Simulation summary

r2SCAN+D3(BJ) predicts that Sb<sub>4</sub>S<sub>5</sub> (#4) (P = 1 GPa) has a longest Sb–X distance (X = first-shell neighbor) of 2.509 Å and a ΔV/V of -6.855 %.